Simulation summary

Crystal, Symmetry, Theory, Result
ordered Sn0.2Si0.3Ge0.5, I-4m2, GFN1-xTB (tight binding), VRH shear modulus G 30.48 GPa; polycrystalline Young's modulus (Hill) 79.93 GPa; C11 116.9 GPa; C12 39.84 GPa; C13 55.61 GPa; C33 99.46 GPa
In2AlGaSb3As, Amm2, GGA-PBEsol, VRH shear modulus G 25.28 GPa; polycrystalline Young's modulus (Hill) 64.86 GPa; Poisson's ratio ν_H in the Hill approximation 0.283; H_V (empirical estimate) 3.817 GPa; polycrystalline longitudinal sound velocity 3.970 km/s; polycrystalline shear wave velocity 2.183 km/s
Hf2Ni2GeSi, Pmn21, MACE-MPA-0 (machine-learned potential), VRH shear modulus G 82.13 GPa; polycrystalline Young's modulus (Hill) 210.4 GPa; Poisson's ratio ν_H in the Hill approximation 0.281; polycrystalline longitudinal sound velocity 5.066 km/s; polycrystalline shear wave velocity 2.796 km/s; Debye temperature from elastic constants 374.9 K
In2AlGaO6, R3, MACE-MPA-0 (machine-learned potential), VRH shear modulus G 81.32 GPa; polycrystalline Young's modulus (Hill) 210.1 GPa; C11 320.3 GPa; C12 146.0 GPa; C13 91.98 GPa; C33 241.4 GPa